Simulation summary

HSE06 hybrid DFT run on an O vacancy near the interface of amorphous Al2O3 on amorphous InGaZn4O7, 1.4 Å into the amorphous InGaZn4O7 from interface 2, at a site bonded to 2 In + 2 Zn (remark: one site in one model; one charge is only metastable; the glass itself may hold the carrier; not converged with the cell's size; a lower structure may be missing; this method missed its lab check; includes rebonding) finished: ε_vert(+1→+2) − E_VBM(a-InGaZn4O7) = 1.01 eV, structural relaxation energy after vertical charging, q = +1 to q = +2 = 1.63 eV, offset ΔQ of the potential energy minima in the configuration coordinate diagram, +2/+1 = 9.4 amu^½ Å
HSE06 hybrid DFT run on an O vacancy near the interface of amorphous HfO2 on amorphous InGaZn4O7, 2.9 Å into the amorphous InGaZn4O7 from interface 2, at a site bonded to 1 Ga + 3 Zn (remark: one site in one model; one charge is only metastable; the glass itself may hold the carrier; this method missed its lab check; includes rebonding) finished: ε_vert(0→+1) − E_VBM(a-InGaZn4O7) = 1.64 eV, structural relaxation energy after vertical charging, q = 0 to q = +1 = 1.14 eV, offset ΔQ of the potential energy minima in the configuration coordinate diagram, +1/0 = 9.1 amu^½ Å